[r2SCAN meta-GGA] Ti3Pt7 (C2/m): lightness in the CIE L*a*b* color space = 81, a* value = -1, color parameter b* = -1, CIELAB chroma C* = 1
[r2SCAN meta-GGA] orthorhombic Ga4PdNiY2 (Amm2, orthorhombic): lightness in the CIE L*a*b* color space = 77, a* value = 1, color parameter b* = 5, CIELAB chroma C* = 5
[r2SCAN meta-GGA] SrPtAs (I41md): lightness in the CIE L*a*b* color space = 71, a* value = -3, color parameter b* = 9, CIELAB chroma C* = 9
[r2SCAN meta-GGA] tetragonal Zn5YSr4 (P4/mmm, tetragonal): lightness in the CIE L*a*b* color space = 79, a* value = 1, color parameter b* = -1, CIELAB chroma C* = 1
[r2SCAN+rVV10] tetragonal Bi4Au2Ba (P42/mnm, tetragonal): lightness in the CIE L*a*b* color space = 82, a* value = -2, color parameter b* = 3, CIELAB chroma C* = 3
[r2SCAN meta-GGA] Sc3Hf5P8 (R-3m): lightness in the CIE L*a*b* color space = 64, a* value = -1, color parameter b* = -4, CIELAB chroma C* = 4
[r2SCAN meta-GGA] tetragonal CuPd2Y (I4/mmm, tetragonal): lightness in the CIE L*a*b* color space = 75, a* value = -2, color parameter b* = -1, CIELAB chroma C* = 2
[r2SCAN meta-GGA] orthorhombic AuRhZr2 (Amm2, orthorhombic): lightness in the CIE L*a*b* color space = 76, a* value = 2, color parameter b* = 2, CIELAB chroma C* = 3